Calculated properties

| Formula | Space group | System | Method | Electron affinity [eV] | measured |
|---|---|---|---|---|---|
| GeSb₂Te₄ | Pbam | (1 1 0) surface plane, terminated by Sb over 2 Te, from the bulk band edges | HSE06 | 4.1 | - |
| SiN2 | Pa-3 | (210) surface, ending in half a plane of N over half a plane of Si, half a plane of N, half a plane of N, half a plane of Si, half a plane of N and N, from the bulk band edges | HSE06 | 0.4 | - |
| FeLi₂Br₄ | Cmmm | (1 1 0) surface plane, terminated by half a plane of Li over 2 Br, from the bulk band edges | r2SCAN+U | 2.5 | - |
| CoLa₃O₆ | Cmc2₁ | (1 1 0) surface plane, terminated by O over La, O and Co, from the bulk band edges | r2SCAN+U | 2.5 | - |
| Li2SrGeS4 | I-42m | (101) surface, ending in half a plane of Sr over S, from the bulk band edges | HSE06 | 1.9 | - |
| orthorhombic LaScO3 | Pnma | (100) surface, ending in 2 O over LaO, from the bulk band edges | r²SCAN | 1.7 | - |
| scheelite-type ZnSrF₄ | - | (1 1 2) surface plane, terminated by F over 2 F, from the bulk band edges | HSE06 | 2.6 | - |
| 6H-Ru₂CaBa₃O₉ | - | (10-10) surface plane, terminated by 2 Ba (out of Ba₂Ru₂) over 2 O, 2 O, 2 Ru (out of Ba₂Ru₂) and 4 O, from the bulk band edges | r²SCAN | 2.1 | - |
| IrV3O9 | C2/c | (001) surface, ending in half a plane of IrO over O, from the bulk band edges | HSE06 | 5.0 | - |
| CuCa₅O₆ | C2/m | (1 0 -1) surface plane, terminated by O over Ca₅CuO₄, from the bulk band edges | r²SCAN | 2.7 | - |
| Cd2SeS | I-42d | (102) surface, ending in Cd2SeS over Cd2SeS, from the bulk band edges | HSE06 | 4.7 | - |
| CuMgYP₂ | P3m1 | (10-12) surface plane, terminated by P over Mg, from the bulk band edges | HSE06 | 3.2 | - |
| CrSrP₂O₇ | P2₁/c | (1 0 0) surface plane, terminated by Sr over O, from the bulk band edges | r2SCAN+U | 0.5 | - |
| WCrO₄ | Cmmm | (1 1 1) surface plane, terminated by 2 O over CrW, from the bulk band edges | HSE06 | 4.6 | - |
| RuYO₄ | P2₁/c | (0 0 1) surface plane, terminated by O over Y, from the bulk band edges | HSE06 | 4.2 | - |
| groatite (NaCaMn₂H₂P₃O₁₂) | - | (0 1 0) surface plane, terminated by Na over half a plane of H₄O₄ and 2 O, from the bulk band edges | HSE06 | 1.1 | - |
| IrCuSr₃O₆ | C2/c | (1 1 0) surface plane, terminated by Cu over O, from the bulk band edges | HSE06 | 2.9 | - |
| chalcopyrite SnCdP₂ | - | (1 0 3) surface plane, terminated by half a plane of P over Sn, P and Cd, from the bulk band edges | HSE06 | 4.0 | SnCdP2 (chalcopyrite, I-42d): electron affinity 4.41 eV |
| K6HgSe4 | P63mc | (10-10) surface, ending in K over 2 K, from the bulk band edges | HSE06 | 1.2 | - |
| orthorhombic perovskite GaGdO₃ | - | (0 0 1) surface plane, terminated by O over 2 O and Gd, from the bulk band edges | HSE06 | 1.2 | - |
| CsBiNb2O7 | Pmc21 | (210) surface, ending in half a plane of O over NbO2, from the bulk band edges | HSE06 | 4.0 | - |
| Rb2AgAsS4 | P-1 | (001) surface, ending in Ag over 2 S, from the bulk band edges | r2SCAN+rVV10 | 2.8 | - |
| YAsTe | Pnma | (0 0 1) surface plane, terminated by Y over Te, from the bulk band edges | r2SCAN+rVV10 | 4.0 | - |
| C₂₀H₄₄Li₂N₄ | P-1 | (1 0 -1) surface plane, terminated by H (out of C₂H₃) over H, H, CH, H, H, C₂H₂ (out of C₂H₃) and H, from the bulk band edges | r2SCAN+rVV10 | 0.2 | - |
| Ga₂Cu₂Te₃Se | C2 | (0 0 1) surface plane, terminated by Cu over Te, from the bulk band edges | r2SCAN+rVV10 | 4.1 | - |
| quadruple perovskite Mn₄Cu₃CaO₁₂ | - | (3 1 0) surface plane, terminated by Cu (out of Cu₂Mn₂) over 3 O, from the bulk band edges | HSE06 | 5.1 | - |
| GaInCuAgTe₄ | I-4 | (1 1 0) surface plane, terminated by CuInTe₂ over Te, from the bulk band edges | HSE06 | 4.2 | - |
| ZnTaO3 | P-1 | (102) surface, ending in O over O and Zn, from the bulk band edges | r²SCAN | 3.7 | - |
| KLaFeC₆N₆ | P-31c | (10-10) surface plane, terminated by 2 N over KLaN₂, from the bulk band edges | r²SCAN | 1.9 | - |
| Sb₂Se₃ | R-3c | (01-12) surface plane, terminated by Se over Sb, from the bulk band edges | HSE06 | 4.2 | Sb2Se3 (Pnma): electron affinity 4.15 eV |
| PdK₂As₂ | Cmcm | (1 1 0) surface plane, terminated by K over As, from the bulk band edges | HSE06 | 1.0 | - |
| YScGeO5 | C2/c | (110) surface, ending in O over YGeO, from the bulk band edges | r²SCAN | 2.2 | - |